Simulation summary

amorphous gallium zinc oxide with an atomic Ga:Zn ratio of 5:1, O atom (of a hydroxyl; neighbours Ga at 1.84 Å (which has 4 O), Ga at 1.89 Å (5 O); H at 1.044 Å; 1.04 Å from the defect) at interstitial H (charge +1; as a hydroxyl; nearest metals Ga at 2.3 Å, Ga at 2.4 Å, Zn at 2.4 Å, Ga at 2.7 Å and Ga at 2.8 Å) by r2SCAN with a full core hole (remark: such values missed their lab check; a learned potential made the glass) => shift of the onset of the O K-edge absorption (relative to the same atom without the defect) 1.53 eV, shift of the centroid of the O K-edge absorption (relative to the same atom without the defect) 1.43 eV